Simulation summary

Q: What does collision-limit rate theory on ωB97M-V//ωB97X-D3(BJ) give for the gas-phase ligand exchange AlH2F + BH3 → AlH3 + BH2F (remark: not checked against measurements; no saddle was found, and the real rate may be far lower; the pair may be trapped as a complex)?
A: The upper limit to log10 of the reaction efficiency k/k$_{coll}$ at 100 °C (high-pressure limit) is -5.4, the upper limit to log10 of the reaction efficiency k/k$_{coll}$ at 200 °C (high-pressure limit) is -4.3, the upper limit to log10 of the reaction efficiency k/k$_{coll}$ at 300 °C (high-pressure limit) is -3.6 and the upper limit to log10 of the reaction efficiency k/k$_{coll}$ at 400 °C (high-pressure limit) is -3.1.